Simulation summary

| Formula | Symmetry | Case | Method | Result |
|---|---|---|---|---|
| Ag₁₆Cd₈IrSi₇O₃₂ | P1 | - | r²SCAN | formation energy from the elements -1.3 eV per atom |
| Sc₂Te₃ | Fddd | hydrogen interstitial (Hᵢ) | the study of a defect (r2SCAN+rVV10, against HSE06's band edges) | defect formation energy for a midgap Fermi level, minimized over the allowed atomic chemical potentials 1.77 eV |
| OsSi₇O₁₆ | P1 | - | r²SCAN | formation energy from the elements -2.6 eV per atom |
| Nb₃₆RhSi₂₃ | Pmm2 | - | r²SCAN | G-modulus 120 GPa; modulus of elasticity 300 GPa |
| K₂P₃ | Fmmm | - | r2SCAN+rVV10 | formation energy from the elements -0.6 eV per atom |
| kesterite Ag2ZnGeS4 | I-4 | - | HSE06 with spin-orbit coupling where it matters, averaged at 300 K, over all directions | average hole effective mass (HSE06) 1.01 mₑ |
| Cu₃Ga | P6₃/mmc | - | r²SCAN | formation energy from the elements -0.1 eV per atom |
| Mn₅Si | C2/m | (101) face | r²SCAN | E_surf 1.6 J/m² |